Computed values

SrYAuS3 (Cmcm, #63)
functional: r2SCAN
calculated smallest direct gap: 2.017 eV

Ag2CdSiSe3Te (Cm, #8), +3% biaxial strain parallel to (100), zero out-of-plane strain
functional: PET-OMAD-S (machine-learned potential)
lowest optical phonon at the zone centre (negative if imaginary): 36.74 cm⁻¹

Ta3Ti2CN4 (P3m1)
functional: LDA
density of states within about 0.2 eV of the Fermi level: 0.621 states/eV per atom
largest spin moment on one atom: 0.000 μB

Sn2PtS6 (P-3m1, #164), with the lattice vectors of Sn2PtSe6
functional: HISS
calculated smallest direct gap: 2.273 eV